| compound | symmetry | functional | result |
|---|---|---|---|
| rhombohedral Ba₁₀N₅ICl₄ | #166 | r2SCAN+rVV10 | distance to the next valence band 0.00 eV |
| Y5Pt2In4 | Pbam | r²SCAN | elastic constant (C44) 43.7 GPa; elastic constant (C55) 53.4 GPa; elastic constant (C66) 42.8 GPa |